First-principles data

DFT-HSE06 predicts that BeZnTe2 [P3m1] has a volume of 26 Å^3/atom.

DFT (LDA) predicts that HfFe4Pt [F-43m] has an average DOS within approximately ±0.4 eV of the Fermi level of 1.129 states/eV per atom, a spin polarization near E_F of -22.92 % and a highest spin magnetic moment among all atomic sites of 1.922 Bohr magnetons.

GAM gives BaPbTiSnO6 [Pmmm] a formation energy per atom of -2.0 eV atom⁻¹.

DFT-r2SCAN gives a neutral Zr vacancy in ZrPd5As [P4/mmm] (28-atom cell) an average DOS within approximately ±0.4 eV of the Fermi level of 0.301 states/eV per atom.

r2SCAN+SOC predicts that the Cs2NbCl4I2 (100) surface [I4/mmm] (d_slab = 11.6 Å) (remark: doubtful: it includes the strain energy of another functional's geometry) has a surface energy per unit area of 0.1 J/m^2.

DFT (LDA) predicts that Ag4Zn4AlGa3Te12 [P1] (remark: doubtful: it includes the strain energy of another functional's geometry) has an alloy formation enthalpy from the Cm parent compounds AgZnGaTe3 and AgZnAlTe3 of 0.745 meV per atom.

DFT (LDA) predicts that the YNbSi (100) surface [I4/mmm] (d_slab = 7.9 Å) has a work function of 3.7 eV.

vdW-DF-cx predicts that LiAgCl2 [I-42d] has a calculated largest eigenvalue gap in the neighborhood of the Fermi level of 2.797 eV and a calculated occupied-unoccupied gap of 2.797 eV.

DFT (LDA) predicts that Bi substituting for S (site 3 of 3) in HfS3 [P21/m] (1 in 24) (remark: doubtful: it includes the strain energy of another functional's geometry) has a ΔE_sub of 4.2 eV.

rev-vdW-DF2 gives HfTi2Te6 [P-31c] an average DOS within approximately ±0.4 eV of the Fermi level of 0.512 states/eV per atom.

DFT-r2SCAN predicts that the Ba2Se3 (110) surface [I41md] (d_slab = 12.8 Å) has an E_vac − E_CBM of 3.4 eV.

DFT-r2SCAN gives Pd incorporated on the Al sublattice (site 2 of 3) in aluminum tetraoxycarbide [Cmc21] (sublattice concentration 1/24) a calculated occupied-unoccupied gap of 0.858 eV.

DFT-r2SCAN gives BaLaNO [R3m] an a-axis lattice constant of 3.808 Å and a length of lattice vector c of 19.06 Å.

HISS predicts that Na incorporated on the Li sublattice in LiWF6 [Fm-3m] (sublattice concentration 1/4) (remark: doubtful: the average over energy may be far from the value at the Fermi level itself, and can even change the other way) has an average DOS within approximately ±0.4 eV of the Fermi level of 0.350 states/eV per atom.

DFT-r2SCAN predicts that Hg2Zn3STe4 [Cm] has a volume of 29 Å^3/atom.

MACE-MPA-0 (machine-learned potential) predicts that La substituting for Y (next to 2 As and 4 Se) in Y4AsSe3 [Pm-3m] (1 in 16) has a ΔE_sub of -0.2 eV.